Computed values

Ba<sub>2</sub>Pa(SH)S<sub>4</sub> [Cmc2<sub>1</sub>, #36] by r2SCAN+rVV10 shifted to the HSE06 gap -> refractive index along the a axis at 589 nm 2.57, refractive index at 589 nm for light polarized along b 2.63, index of refraction along c at a wavelength of 589 nm 2.37
MgAl2O4 spinel [Fd-3m] by r2SCAN -> electric field gradient (EFG) V<sub>zz</sub> at magnesium nuclei 0.00 ×10²¹ V/m², electric field gradient (EFG) V<sub>zz</sub> at aluminum nuclei -0.90 ×10²¹ V/m², η<sub>Q</sub>(Al) 0.00, absolute value of eQV_zz/h at the aluminum nucleus 3.20 MHz, highest Al NQR frequency 0.961 MHz, electric field gradient (EFG) V<sub>zz</sub> at oxygen nuclei -1.64 ×10²¹ V/m²
CsGa2Bi2 [I4/mmm] by r2SCAN+rVV10 -> formation energy from the elements -0.27 eV atom⁻¹
FrMgSbTe<sub>3</sub> [P2<sub>1</sub>/m, #11] by r2SCAN+rVV10 -> shortest Mg–Te bond length 2.79 Å, shortest Sb–Te bond length 2.85 Å, shortest Fr–Te bond length 3.90 Å
KAgThS<sub>3</sub> [Cmcm, #63] by r2SCAN+rVV10 -> mean K Bader volume 21.3 Å³, mean Ag Bader volume 19.9 Å³, mean Th Bader volume 20.6 Å³, mean S Bader volume 30.6 Å³
C<sub>4</sub>H<sub>6</sub>ON<sub>2</sub>S<sub>2</sub> [P-1, #2] by r2SCAN+rVV10 shifted to the HSE06 gap -> index of refraction at 589 nm for light polarized 39° from the c-axis 1.59, index of refraction at 589 nm for light polarized 55° from the c-axis 1.88, RI at 589 nm (vibration direction 30° from b) 2.17
ordered Nb<sub>3</sub>Ga<sub>0.5</sub>Al<sub>0.5</sub> [Pm-3, #200] by r2SCAN -> CIELAB lightness 81, a* value 1, yellowness (b*) 4, CIELAB chroma C* 4
CsLi6BiO6 [R-3m] by r2SCAN -> mean Cs Bader volume 27.6 Å³, mean Li Bader volume 3.0 Å³, mean Bi Bader volume 12.9 Å³, mean O Bader volume 16.2 Å³
AgGaP<sub>2</sub>Se<sub>6</sub> [Pbca, #61] by r2SCAN+rVV10 -> effective hole mass for density of states calculations 2.7 m₀, effective density of states in the valence band at 300 K 1.1e+20 per cm³, energy spacing of the two uppermost valence bands 0.00 eV
CsGd<sub>3</sub>CCl<sub>6</sub> [C2/m, #12] by r2SCAN+rVV10 -> Weiss temperature θ<sub>W</sub> -135 K
MgAl<sub>5</sub> [P1, #1] by r2SCAN -> average Bader charge of Mg 1.51 e, average Bader charge of Al -0.30 e
rhombohedral lanthanum aluminum oxide by r2SCAN -> electron effective mass 0.77 m₀
Cl$_6$K$_3$Tb [P2$_1$/c, monoclinic] by r2SCAN+rVV10 -> electron effective mass along b 9.6 m₀, m<sub>e</sub>* at 11° from c 14 m₀, electron effective mass at 11° from the normal to the bc plane 26 m₀
LaY<sub>2</sub>In<sub>2</sub> [Cmcm, #63] by r2SCAN -> shortest Y–In bond length 3.18 Å, shortest La–In bond length 3.35 Å
Zr<sub>6</sub>Si<sub>2</sub>B [P-62m, #189] by r2SCAN -> formation energy from the elements -0.66 eV atom⁻¹
Mn<sub>2</sub>AgAu<sub>6</sub> [C2/m, #12] by r2SCAN -> unsigned on-site spin magnetic moment (Mn, w/ SOC) 4.28 Bohr magnetons